Calculated properties

Rh<sub>2</sub>BaSi<sub>2</sub> (space group Fddd) by r²SCAN → mean Bader basin volume (Ba) 25.6 Å³, mean Bader basin volume (Rh) 22.7 Å³, mean Bader basin volume (Si) 16.1 Å³
SnIrNi<sub>4</sub> (space group C2/m) by r²SCAN → resistivity times mean free path along worst axis 18.4 ×10⁻¹⁶ Ω m²
TlGd<sub>2</sub> (space group P6<sub>3</sub>/mmc) by r²SCAN → wavelength (dip in reflectance) 430 nm, reflectance (dip in reflectance) 40 %
ZnPd<sub>5</sub>Ca<sub>6</sub> (space group Immm) by r²SCAN → states at the Fermi level 0.31 per eV per atom
KPuGe2Br8 (space group P-1) by r2SCAN+rVV10 → distance to the next valence band of its spin 0.16 eV, distance to the valence top of the other spin 0.86 eV
In5Ga4Bi2 (space group C2/m) by r²SCAN → plasma frequency 4.77 eV, rms Fermi velocity 8.22 ×10⁵ m/s, resistivity times mean free path 18.8 ×10⁻¹⁶ Ω m², lowest plasma frequency 4.07 eV, highest plasma frequency 5.13 eV, resistivity times mean free path along best axis 16.5 ×10⁻¹⁶ Ω m²
Ba4TiAs4 (space group P42/nmc) by r2SCAN+rVV10 → mean Bader basin volume (Ba) 30.2 Å³, mean Bader basin volume (Ti) 11.5 Å³, mean Bader basin volume (As) 43.1 Å³
Sc2FeSnC (space group P4/mmm) by r²SCAN → interband ε2 (0.5 eV) 46, interband ε2 (0.75 eV) 35, interband ε2 (1 eV) 22, interband ε2 (1.25 eV) 21, interband ε2 (1.5 eV) 19, interband ε2 (2 eV) 14
Pt<sub>3</sub>Ba<sub>2</sub> (space group Cmce) by r²SCAN → nearest neighbours (Pt–Pt) 2.71 Å, nearest neighbours (Ba–Pt) 3.23 Å
La3RhPd2In3 (space group P-62m) by r²SCAN → mean Bader basin volume (La) 22.8 Å³, mean Bader basin volume (Rh) 23.1 Å³, mean Bader basin volume (Pd) 26.3 Å³, mean Bader basin volume (In) 23.8 Å³
AgBiCr4O14 (space group I4) by r²SCAN → electrons per atom (filled shells, Ag 4d) 9.8, band centre from the valence band top (filled shells, Ag 4d) -0.81 eV, electrons per atom (filled shells, Bi 6s) 1.8, band centre from the valence band top (filled shells, Bi 6s) -7.92 eV, electrons per atom (filled shells, Bi 6p) 1.0, band centre from the valence band top (filled shells, Bi 6p) -4.83 eV
TbYH2I4 (space group P-6m2) by r2SCAN+rVV10 → electron mass (in the ab plane) 1.3 m_e, electron mass (along c) 0.49 m_e
Au<sub>4</sub>Ba<sub>3</sub>As<sub>4</sub> (space group C2/m) by r2SCAN+rVV10 → states at the Fermi level per eV per atom of its element (Ba 5d) 0.26, states at the Fermi level per eV per atom of its element (Au 5d) 0.034, states at the Fermi level per eV per atom of its element (As 4s) 0.017, states at the Fermi level per eV per atom of its element (As 4p) 0.085
K2TlMnCl8 (space group P-1) by r2SCAN+U+rVV10 → net moment 0.33 μB/atom
Ga<sub>2</sub>Au<sub>5</sub>Ge<sub>2</sub> (space group C2/m) by r²SCAN → resistivity times mean free path along worst axis 16.4 ×10⁻¹⁶ Ω m²
Bi<sub>8</sub>Pt<sub>3</sub>Ca<sub>4</sub> (space group P-4m2) by r2SCAN+rVV10 → states at the Fermi level per eV per atom of its element (Ca 3d) 0.33, states at the Fermi level per eV per atom of its element (Pt 5d) 0.35, states at the Fermi level per eV per atom of its element (Bi 6s) 0.022, states at the Fermi level per eV per atom of its element (Bi 6p) 0.57
Al<sub>6</sub>VHf (space group P4/mmm) by r²SCAN → reflectance (450 nm) 55 %, reflectance (550 nm) 57 %, reflectance (633 nm) 50 %, reflectance (650 nm) 50 %
WMo (space group P4/nmm) by r²SCAN → reflectance (450 nm) 56 %, reflectance (550 nm) 57 %, reflectance (633 nm) 58 %, reflectance (650 nm) 57 %
SrPtNpO6 (space group P-31c) by r²SCAN → electrons per atom (filled shells, O 2p) 4.7, band centre from the valence band top (filled shells, O 2p) -3.08 eV
MnTcBr6 (space group P-31m) by r2SCAN+U+rVV10 → mean Bader charge (Mn) 1.34 e, mean Bader charge (Tc) 1.39 e, mean Bader charge (Br) -0.46 e
ZnKRb<sub>2</sub>Br<sub>5</sub> (space group I4/mcm) by r2SCAN+rVV10 shifted to the HSE06 gap → refractive index at long wavelengths 1.72, electronic permittivity 2.95, refractive index at 589 nm 1.75, birefringence at long wavelengths 0.005, birefringence at 589 nm 0.006, Abbe number 35
AuSrGe (space group Pmmm) by r²SCAN → electrons per atom (filled shells, Au 5d) 9.7, band centre from the Fermi level (filled shells, Au 5d) -4.69 eV, electrons per atom (filled shells, Ge 4s) 1.6, band centre from the Fermi level (filled shells, Ge 4s) -8.36 eV, electrons per atom (filled shells, Ge 4p) 3.4, band centre from the Fermi level (filled shells, Ge 4p) -2.46 eV
BaSnP<sub>2</sub>O<sub>8</sub> (space group P-3) by r²SCAN → electron mass (in the ab plane) 0.65 m_e, electron mass (along c) 0.70 m_e
Pt<sub>2</sub>Ca<sub>2</sub>Si (space group C2/c) by r²SCAN → mean interband ε2 from 800 to 2500 nm 20
Pd2Se3 (space group C2/m) by r²SCAN → reflectance (450 nm) 54 %, reflectance (550 nm) 60 %, reflectance (633 nm) 61 %, reflectance (650 nm) 61 %
VW2Pt8 (space group C2/m) by r²SCAN → largest spin moment within a sphere 1.49 μB
Ac2AsH2Cl (space group P-3m1) by r²SCAN → hole mass (in the ab plane) 0.41 m_e, hole mass (along c) 12 m_e
SrZnMnSe3 (space group Cmcm) by r²SCAN → largest spin moment within a sphere 4.48 μB, best other order less best altermagnet -0.2 meV per magnetic atom
CuHf<sub>2</sub>B<sub>2</sub> (space group Cmmm) by r²SCAN → interband ε2 (0.5 eV) 36, interband ε2 (0.75 eV) 23, interband ε2 (1 eV) 20, interband ε2 (1.25 eV) 17, interband ε2 (1.5 eV) 15, interband ε2 (2 eV) 11
CeLi<sub>3</sub>S<sub>3</sub> (space group R-3) by r²SCAN → volume 20.8 Å³/atom
NiAgCsF<sub>5</sub> (space group Imma) by r2SCAN+U → electrons per atom (filled shells, F 2p) 5.7, band centre from the valence band top (filled shells, F 2p) -3.13 eV
NbFrF<sub>6</sub> (space group P4<sub>2</sub>/mcm) by r²SCAN → electrons per atom (filled shells, Nb 4d) 2.2, band centre from the valence band top (filled shells, Nb 4d) -2.64 eV, electrons per atom (filled shells, F 2p) 5.5, band centre from the valence band top (filled shells, F 2p) -1.13 eV